Simulation summary

Within PBEsol + transition-state theory with r2SCAN vibrations, atomic Ru adsorbed on the Al/Ru-terminated (112) facet of Ru2Al3 (structure type Os2Al3) (most stable bulk-truncated termination) (remark: the same calculation in r2SCAN missed its lab check on pure metals' adatoms; a lower path may exist; this ideal face wouldn't be stable in equilibrium; uses lower magnetic states in which it wasn't relaxed) is found to have a log10 D_defect (cm²/s) at 300 °C, ⊥ [-110] of -18.6, a log10 of the surface mass-transport diffusivity δD (cm³/s) at 100 °C across [-110], stoichiometric crystal of -51.8, a log10 of the surface mass-transport diffusivity δD (cm³/s) at 300 °C across [-110], stoichiometric crystal of -37.0 and a log10 of the surface mass-transport diffusivity δD (cm³/s) at 400 °C across [-110], stoichiometric crystal of -33.0.

Within RPBE + transition-state theory with r2SCAN vibrations, titanium–silicon divacancy in Ti5Si3 in P6_3/mcm (remark: the same calculation in r2SCAN missed its lab check on diffusion in compounds; uses lower magnetic states in which it wasn't relaxed) is found to have a base-10 logarithm of the point-defect diffusivity (cm²/s) at 300 °C for migration within the basal plane of -18.0.